trigonal Y3Sc3IrTe2 [#157], neutral N interstitial (N_{i}), 27-atom cell by BLYP → density of states within about 0.4 eV of the Fermi energy 0.871 states/eV per atom
(001)-oriented triclinic SrCuO4 surface [#2], 12.2 Å film by PBEsol → E_surf 0.60 J/m2
monoclinic Pt4MgGa5 [#8] by PET-OMat-S (machine-learned potential) → polycrystalline transverse sound velocity 1.936 km s⁻¹, θD from elastic constants 251.2 K
triclinic HgGaAlS3Se [#1] by r2SCAN → unit-cell parameter a 5.621 Å, unit-cell parameter b 5.681 Å, unit-cell parameter c 6.479 Å
(11-20)-oriented trigonal BaScIrO6 surface [#149], 8.0 Å film by PBEsol → computed Eg 0.00 eV
Sc8Te7Se5 [P1] by r2SCAN (remark: doubtful) → electron band mass 0.44 mₑ
Hg2GeSiAs4 [I-4], Ag substituting for Hg (site 1 of 2), 1 in 8 by PET-OMAD-S+D3(BJ) (machine-learned potential) → substitution energy 0.30 eV
BiSb [R3m] by r²SCAN+D4 (remark: doubtful: it includes the strain energy of another functional's geometry) → alloy formation energy referenced to the R-3m phases of bismuth and antimony -11.45 meV atom⁻¹
(100)-oriented tetragonal ordered Mg0.2Zn0.8Se surface [#82], 9.0 Å film by r²SCAN+D4+SOC (remark: doubtful: it includes the strain energy of another functional's geometry) → E_surf 0.89 J/m2
(110)-oriented tetragonal Sc4HfPd5 surface [#123], 9.2 Å film by HSEsol → work function Φ 3.62 eV
orthorhombic Sr2PdNi3Ge4 [#21], As dopant on a Ge site (As_{Ge}) (site 1 of 3), 1 in 12 by rev-vdW-DF2 (remark: doubtful: it includes the strain energy of another functional's geometry) → substitution energy -0.29 eV
tetragonal AgZn2MnS4 [#121], Al dopant on a Zn site (Al_{Zn}), 1 in 8 by vdW-DF-C09 → density of states within about 0.4 eV of the Fermi energy 0.277 states/eV per atom, spin polarisation near the Fermi level 97.93 %, net magnetic moment of the simulation cell (spin only) 17 μB, largest single-site spin moment (m_max) 3.956 μB